{"compound": "Sc2Se2Te", "system": "2D sheet", "method": "GGA-PBE", "remark": "doubtful", "ionization potential (IP) [eV]": 5.36}